Calculated properties

r²SCAN + Boltzmann transport with a constant relaxation time predicts that BaPdSn3 (I4mm) (geometry optimized at the r²SCAN level) (remark: this method missed its lab check on Hall coefficients for a constant mean free path; a component's sign depends on the scattering that is assumed) has an ordinary weak-field Hall coefficient at 295 K (negative if electron-like) (field along a) of 2.99 ×10⁻¹⁰ m³/C, an ordinary weak-field Hall coefficient at 295 K (negative if electron-like) (field along c) of 5.75 ×10⁻¹⁰ m³/C and an ordinary weak-field Hall coefficient at 295 K (negative if electron-like) (averaged over directions) of 3.91 ×10⁻¹⁰ m³/C.
PBE0-D3(BJ)//ωB97X-D3(BJ) predicts that loss of neutral Mn(O2CH) on electron ionization of gaseous Mn(O2CH)2 to leave a rearranged O2CH⁺ cation and 2 free electrons (remark: not checked against measurements) has a thermochemical threshold energy at 0 K of 12.35 eV.
r²SCAN+rVV10//rev-vdW-DF2 predicts that SiCl3N(CH3)2 on the Si-terminated (110) surface of Mo3Si (remark: the same calculation in rev-vdW-DF2 missed its lab check; an adsorbed state has a lower form, perhaps behind a barrier) has an adsorption energy (negative if bound) of -0.87 eV and a formation energy (against CH4(g), NH3(g), SiH4(g), HCl(g) and H2(g)) of -1.87 eV.
scalar-relativistic r²SCAN predicts that the isolated neutral B–K diatomic system (spin-polarized (unrestricted), lowest state found) has an expectation value of S² (1.3 Å apart) of 2.03, an expectation value of S² (1.4 Å apart) of 2.03, an expectation value of S² (1.5 Å apart) of 2.04, an expectation value of S² (1.6 Å apart) of 2.04, an expectation value of S² (1.8 Å apart) of 2.03 and an expectation value of S² (2 Å apart) of 2.02.
r²SCAN+rVV10 gives the etch step *Ti + *NH2 + HBr(g) → *Ti-Br + NH3(g) (HBr turning NH2 into NH3; once the site has reacted with 2 HBr) on bare (100) facet of TiN (1.16 nm² surface cell) a Bader charge of the reacting N atom at the transition state of -1.37 e, a Bader charge of the reacting Br atom at the transition state of -0.30 e and a Bader charge of the reacting H atom at the transition state of 0.26 e.
LAK on r²SCAN geometries predicts that an In atom (bonded to 6 O at 2.12 to 2.38 Å) in amorphous indium gallium zinc oxide with an atomic ratio of In:Ga:Zn = 5:1:3 (quenched sample no. 3, free of defects) (remark: such values missed their lab check, which had only other elements; a learned potential made the glass) has a quadrupole coupling C_Q of ¹¹⁵In of -173 MHz.
r²SCAN+rVV10 predicts that the Ta_i defect in rhombohedral antimony telluride (remark: this charge state isn't settled) has a Bader charge of the Ta atom (defect charge +1) of 1.16 e.
r²SCAN molecular dynamics predicts that one impact of a neutral 50 eV Ar atom on initially clean Si(100)-p(2×2) buckled-dimer surface with F at a coverage of 13.5 × 10¹⁴ cm⁻² (incident at 75° from the normal, on a line that passes 1.42 Å from F 0.9 Å above the top and 1.69 Å from F 0.3 Å above the top, slab at 0 K, depths below the host's highest atom, negative above it) (remark: one trajectory, not a mean) has a kinetic energy of the projectile (at 149.1 fs) of 45.17 eV.